Zn_Ge⁰ (5-fold site) in Ga4Ge3Sr2Zn (P-4m2, no. 115) (30-atom host supercell) was studied in SOGGA11, where its density of states within about 0.4 eV of the Fermi energy equals 0.306 states/eV per atom.

Within r²SCAN+SOC, W substituting for Nb in NbB2 (P-3m1) (1 in 18) is found to have a density of states within about 0.4 eV of the Fermi energy of 0.341 states/eV per atom.

N_i⁰ in Al6Ga2Ru (P31m, no. 157) (27-atom host supercell) was studied in MVS, where its density of states within about 0.4 eV of the Fermi energy equals 0.235 states/eV per atom.

Se5SrY4 (R-3m, no. 166) was studied in r²SCAN+rVV10, where its density of states within about 0.4 eV of the Fermi energy equals 0.395 states/eV per atom.

In_Zn (4-fold site) in Ba2MgSi4Zn3 (P-4m2, no. 115) (1 out of 12) was studied in SG4, where its density of states within about 0.4 eV of the Fermi energy equals 0.243 states/eV per atom.

Ga_Pt (next to 4 Cu and 8 Pt) in CuPt6W (P4/mmm, no. 123) (1 out of 24) was studied in r²SCAN, where its density of states within about 0.4 eV of the Fermi energy equals 0.542 states/eV per atom.

Within r²SCAN, V_Cm⁰ in CmPd3 (Pm-3m, no. 221) (32-atom host supercell) (remark: doubtful) is found to have a density of states within about 0.4 eV of the Fermi energy of 0.680 states/eV per atom.

Within HSE03, VMoNi14 (Imm2) is found to have a density of states within about 0.4 eV of the Fermi energy of 0.804 states/eV per atom.

Within DFT-LDA, Si_As in AsCuSe (Pnma, no. 62) (1 out of 8) is found to have a density of states within about 0.4 eV of the Fermi energy of 0.202 states/eV per atom.

W_Nb in B3Nb (C2/c, no. 15) (25% W doping) was studied in HSE, where its density of states within about 0.4 eV of the Fermi energy equals 0.212 states/eV per atom.

Within r²SCAN+rVV10, Mo_W⁰ (site 1 of 2) in MoNbTe8W2 (P3m1, no. 156) (36-atom host supercell) is found to have a density of states within about 0.4 eV of the Fermi energy of 0.302 states/eV per atom.

Within HSE, CaIn2Pd4Sn (R-3m, no. 166) is found to have a density of states within about 0.4 eV of the Fermi energy of 0.272 states/eV per atom.

Ga substituting for As in Ni5SiAs (P4/mmm) (1 in 4) was studied in HSE, where its density of states within about 0.4 eV of the Fermi energy equals 0.242 states/eV per atom.

Within SCAN, V_Mo⁰ in Cr2Mo (Fd-3m, no. 227) (24-atom host supercell) is found to have a density of states within about 0.4 eV of the Fermi energy of 1.005 states/eV per atom.

Within optB88-vdW, HfZrSbAs (P-3m1) is found to have a density of states within about 0.4 eV of the Fermi energy of 0.317 states/eV per atom.

Within r²SCAN+D3(BJ), V substituting for Cu in CuO (P42/mmc) (1 in 16) (remark: doubtful: the cells may be in different spin or electronic states, so their differences needn't come from the stated change) is found to have a density of states within about 0.4 eV of the Fermi energy of 0.215 states/eV per atom.

V_As⁰ (next to 1 Al and 3 Ga) in AlAs2Ga2N (Cm, no. 8) (36-atom host supercell) was studied in r²SCAN+D4, where its density of states within about 0.4 eV of the Fermi energy equals 0.089 states/eV per atom.

Within GGA-PBEsol, As_Au in AuPd3Te8 (C2/m, no. 12) (1 out of 4) is found to have a density of states within about 0.4 eV of the Fermi energy of 0.477 states/eV per atom.

V_In⁰ (site 3 of 3) in In5Sn3 (P4/mmm, no. 123) (32-atom host supercell) was studied in LDA (VWN) (remark: doubtful), where its density of states within about 0.4 eV of the Fermi energy equals 0.482 states/eV per atom.

Within HSE12s, Y_Sc⁰ in CuScY (P4/nmm, no. 129) (24-atom host supercell) is found to have a density of states within about 0.4 eV of the Fermi energy of 0.906 states/eV per atom.

Na substituting for Cu in Au3Cu (Pm-3m) (1 in 8) was studied in r²SCAN, where its density of states within about 0.4 eV of the Fermi energy equals 0.276 states/eV per atom.

HfMoN4Ti2 (P-3m1, no. 164) was studied in rev-vdW-DF2, where its density of states within about 0.4 eV of the Fermi energy equals 0.477 states/eV per atom.

BCa2N (C2/m, no. 12) was studied in GGA-PBEsol, where its density of states within about 0.4 eV of the Fermi energy equals 0.344 states/eV per atom.

C3Hf2Zr2 (P-1, no. 2) was studied in vdW-DF3-opt1, where its density of states within about 0.4 eV of the Fermi energy equals 0.345 states/eV per atom.